compound  symmetry  system  method  remark  result
L12 Fe3Pt  No. 221  -  DFT-r2SCAN  -  softest optical mode frequency at q = 0 (negative if unstable) 117.1 cm⁻¹
Sc3As2S  No. 164  +3.6% biaxial strain in the (0001) plane  HSE12  -  softest optical mode frequency at q = 0 (negative if unstable) 111.1 cm⁻¹
SrZn2InSi  No. 107  -  PET-OMat-S (machine-learned potential)  -  softest optical mode frequency at q = 0 (negative if unstable) 52.80 cm⁻¹
Sc4PSb3  No. 65  -  DFT-r2SCAN  -  softest optical mode frequency at q = 0 (negative if unstable) 83.20 cm⁻¹
Pt6CuSb  No. 225  -  vdW-DF-C09  -  softest optical mode frequency at q = 0 (negative if unstable) 14.68 cm⁻¹
L10 manganese aluminum  -  -0.5% uniaxial strain along [100]  HISS  doubtful  softest optical mode frequency at q = 0 (negative if unstable) 221.2 cm⁻¹
YAg2Al3  No. 191  -  DFT-HSE06  -  softest optical mode frequency at q = 0 (negative if unstable) 83.08 cm⁻¹
Cs2Na2HgAs2  R-3m  -  DFT-PBEsol  -  softest optical mode frequency at q = 0 (negative if unstable) 30.21 cm⁻¹
YZrF6  No. 225  +1.5% uniaxial strain along [110]  PET-OMAD-S (machine-learned potential)  -  softest optical mode frequency at q = 0 (negative if unstable) 34.04 cm⁻¹
KCaI2Br  P1  +2% biaxial strain in the (001) plane  DFT-PBEsol  -  softest optical mode frequency at q = 0 (negative if unstable) 31.11 cm⁻¹; average electronic part of the relative permittivity 3.124; static refractive index n(0) averaged over directions 1.767
rubidium iodate (RbIO3)  No. 31  on the lattice of CsIO3  DFT-HSE06  -  softest optical mode frequency at q = 0 (negative if unstable) -40.64 cm⁻¹
Ti4MoWAl6  No. 12  -  DFT-r2SCAN  -  softest optical mode frequency at q = 0 (negative if unstable) 123.0 cm⁻¹